{"formula": "D023 HfAl3", "sg": "I4/mmm", "xc": "optB86b-vdW", "volume [Å³/atom]": 17.0}
{"formula": "K4SbNbO6", "sg": "P3", "xc": "PBE", "volume [Å³/atom]": 18.1}
{"formula": "RbLiF2", "sg": "C2/c", "case": "+2.4% uniaxial strain along [100]", "xc": "PBEsol", "energy relative to the unstrained cell [meV/atom]": 1.362, "uniaxial stress, positive in tension [GPa]": 1.171}
{"formula": "Bi5SbTe6", "sg": "P3m1, no. 156", "xc": "RPBE+D3", "remark": "doubtful: it includes the strain energy of another functional's geometry", "formation energy [eV/atom]": -0.19}
{"formula": "In3Ga3P5As", "sg": "P3m1, no. 156", "case": "+3% shear strain between [1-100] and [0001]", "xc": "PBE", "mean distance to the nearest neighbour [Å]": 2.459, "shortest distance from In to its first shell of neighbours [Å]": 2.528, "longest distance from In to its first shell of neighbours [Å]": 2.649}
{"formula": "NiIn3", "sg": "P4/mmm", "xc": "PBE", "formation energy [eV/atom]": 0.00}
{"formula": "AgZn3", "sg": "P-6m2", "case": "+1.2% biaxial strain in the (0001) plane", "xc": "PET-OMAD-S (machine-learned potential)", "volume [Å³/atom]": 14.8}
{"formula": "ordered Ga0.5Al0.5Sb", "sg": "P3m1, no. 156", "xc": "LDA", "remark": "doubtful: the gap is so narrow that the bands may be crossed or inverted", "calculated band gap [eV]": 0.12}
{"formula": "TiHf2VO8", "sg": "Pmmm", "case": "on the lattice of TiHf2NbO8", "xc": "LDA", "net magnetic moment [μB/atom]": 0.08}
{"formula": "Ge7C", "sg": "P3m1", "xc": "r²SCAN", "formation energy [eV/atom]": 0.35}
{"formula": "TaNb2AsO10", "sg": "Pm, no. 6", "case": "at 4 GPa", "xc": "r²SCAN", "hole mass (harmonic mean over directions) [m_e]": 1.681}
{"formula": "Fe2CoPt5", "sg": "P4/mmm", "xc": "PET-OMat-S (machine-learned potential)", "formation energy [eV/atom]": -0.20}